In-Ga-O in the amorphous phase (In:Ga at. ratio 2:1), Ga atom (bonded to 4 O; 3.45 Å from the defect) at interstitial H (charge -1; as H on metal; nearest metals In at 1.8 Å, In at 1.8 Å, Ga at 3.0 Å, Ga at 3.1 Å and In at 3.3 Å) / DFT-r2SCAN (remark: such values missed their lab check; a learned potential made the glass; usually not the lowest form at this charge) / NQCC C_Q for Ga-71 -14.5 MHz / EFG tensor asymmetry 0.64
Ga-Zn-O in the amorphous phase (Ga:Zn at. ratio 2:1), Ga atom (bonded to 4 O at 1.82 to 1.88 Å) (the lower in coupling of 2 such), quenched structure 8, no defects / DFT-r2SCAN (remark: such values missed their lab check; a learned potential made the glass) / NQCC C_Q for Ga-71 -18.7 MHz / EFG tensor asymmetry 0.51